* tetragonal ZrAl3 (I4/mmm, #139), free-standing [100] NW (diameter 0.81 nm), D0₂₃ structure, repeat unit Al9Zr3 (12 atoms): DFT-r2SCAN (remark: magnetic here, unlike the bulk, perhaps spuriously; functionals differ widely on its moments; its moments gain little, and may vanish with more k-points) density of states at the Fermi level 0.671 states/(eV atom)
* amorphous phase of Ta72Si18C10, melt-quench model: DFT-PBEsol (remark: a learned potential made the glass) density of states at the Fermi level 0.60 states/(eV atom)
* ZrN (Fm-3m), randomly placed Ti atoms on Zr sites, 2.9 per 100 lattice sites, or 6% of the Zr sites: LDA on PBEsol geometries density of states at the Fermi level 0.34 states/(eV atom)
* cubic NiSi2 (Fm-3m, #225), randomly distributed substitutional Pt on Ni sites, concentration 36% on the nickel sublattice, 12.1 per 100 sites overall: DFT-PBEsol density of states at the Fermi level 0.28 states/(eV atom)
* tetragonal HfAl3 (I4/mmm, #139), freestanding 2.96 nm thick membrane with (101) surface orientation, made, D0₂₂ structure, 33 atomic layers, Al-terminated on both faces with the cut 0.90 Å above the next Al layer: PBEsol + non-self-consistent spin-orbit coupling on rescaled r²SCAN geometries (remark: partly reconstructed from the ideal cut) density of states at the Fermi level 0.296 states/(eV atom)
* cubic CoSi (P2_13, #198), randomly distributed substitutional B on Si sites, 3.1 per 100 lattice sites, i.e. 6% of the Si sublattice, ferromagnetic initialization: LDA on PBEsol geometries density of states at the Fermi level 0.45 states/(eV atom)
* amorphous Ti24W36N40, melt-quenched: DFT-PBEsol (remark: its elements have begun to separate, so it may depend on the cell's size; a learned potential made the glass) density of states at the Fermi level 0.45 states/(eV atom)
* tetragonal Ta2Si (I4/mcm, #140), free-standing [110] NW (diameter 0.48 nm), wire stoichiometry Ta6Si4, 10 atoms in the 1D unit cell: DFT-r2SCAN (remark: magnetic here, unlike the bulk, perhaps spuriously; another spin state competes) density of states at the Fermi level 0.326 states/(eV atom)